DFT results

Calculations on the (11-20) facet of Sr2AgO2Br in R-3m (thickness t = 4.0 Å) with r²SCAN yield an electron affinity of 1.42 eV.